Calculated properties

1. Al3Au4La2Ge (space group P-4m2, tetragonal): r²SCAN colour CIELAB (L*) 80, colour CIELAB (a*) -3, colour CIELAB (b*) 6, colour CIELAB (C*) 6
2. CdBi2Ba3O9 (space group P-3m1, trigonal): r²SCAN colour CIELAB (L*) 46, colour CIELAB (a*) 1, colour CIELAB (b*) 0.00, colour CIELAB (C*) 1
3. Be4OsSi (space group F-43m, cubic): r²SCAN colour CIELAB (L*) 72, colour CIELAB (a*) 5, colour CIELAB (b*) -1, colour CIELAB (C*) 5
4. Y6SbTe3S2 (space group C2/m, monoclinic): r²SCAN+rVV10 colour CIELAB (L*) 60, colour CIELAB (a*) 6, colour CIELAB (b*) 5, colour CIELAB (C*) 8
5. WNb (space group Cmmm, orthorhombic): r²SCAN colour CIELAB (L*) 81, colour CIELAB (a*) 1, colour CIELAB (b*) 2, colour CIELAB (C*) 2
6. GaTi6As2 (space group P-62m, hexagonal): r²SCAN colour CIELAB (L*) 74, colour CIELAB (a*) 14, colour CIELAB (b*) -1, colour CIELAB (C*) 14
7. Bi4Au2Pd (space group C2/m, monoclinic): r²SCAN+rVV10 colour CIELAB (L*) 89, colour CIELAB (a*) -1, colour CIELAB (b*) 7, colour CIELAB (C*) 7
8. Ni7Ti (space group Fm-3m, cubic): r²SCAN colour CIELAB (L*) 83, colour CIELAB (a*) -1, colour CIELAB (b*) 0.00, colour CIELAB (C*) 1
9. GaRu (space group C2/m, monoclinic): r²SCAN colour CIELAB (L*) 82, colour CIELAB (a*) 2, colour CIELAB (b*) -1, colour CIELAB (C*) 2
10. AlIr2TaSr (space group I-4m2, tetragonal): r²SCAN colour CIELAB (L*) 74, colour CIELAB (a*) 4, colour CIELAB (b*) 0.00, colour CIELAB (C*) 4
11. Sn3Pd4MgSr2 (space group P-4m2, tetragonal): r²SCAN colour CIELAB (L*) 81, colour CIELAB (a*) 3, colour CIELAB (b*) 13, colour CIELAB (C*) 13
12. Pd7ZnP2Te2 (space group I4/mmm): r²SCAN colour CIELAB (L*) 86, colour CIELAB (a*) -1, colour CIELAB (b*) 5, colour CIELAB (C*) 5
13. GaNb6C4 (space group Cmcm, orthorhombic): r²SCAN colour CIELAB (L*) 77, colour CIELAB (a*) -1, colour CIELAB (b*) 3, colour CIELAB (C*) 3
14. Sn6Mn6Tb (space group P6/mmm, hexagonal): r²SCAN colour CIELAB (L*) 79, colour CIELAB (a*) 0.00, colour CIELAB (b*) 6, colour CIELAB (C*) 6
15. GaIr5W4 (space group P4/mmm, tetragonal): r²SCAN colour CIELAB (L*) 80, colour CIELAB (a*) 1, colour CIELAB (b*) 0.00, colour CIELAB (C*) 1
16. NbTi2Si2 (space group P4/mbm, tetragonal): r²SCAN colour CIELAB (L*) 76, colour CIELAB (a*) 0.00, colour CIELAB (b*) 1, colour CIELAB (C*) 1